Computed values

Within a mean-field microkinetic model on r²SCAN+rVV10//rev-vdW-DF2 (worse than guessing on published processes), thermal ALD of rhodium on Rh(111) from (acetylacetonato)(1,5-cyclooctadiene)rhodium and H₂O₂ (doses: 10 Pa for 2 s then 100 Pa for 10 s, with 5 s purges, acac: acetylacetonate, cod: 1,5-cyclooctadiene) (remark: this model missed its lab check; the model has no sink for the precursor's carbon, so any that stays limits growth; the slab's lower magnetic state isn't used; no growth of Rh, with solid C favoured; that may be false, as this functional puts deposition too far uphill) is found to have a net Rh growth per cycle at 100 °C of 0.00 atoms/nm².